Calculations on the V_Ga⁰ defect (site 1 of 3) in Ga₇Te₁₀ (space group R32, No. 155) (tellurium-rich, 34 atoms/cell) with DFT-PBE yield a defect formation energy of 1.08 eV.
With DFT-PBE, we obtain for Pb3SnS4 (space group P4/mmm) a volume of 26.6 Å³/atom.
Calculations on B2NP (space group R3m) with DFT-PBEsol yield a bulk modulus of 223 GPa.
With DFT-PBEsol, we obtain for Ag2CoSn (space group F-43m) a computed band gap of 0.00 eV.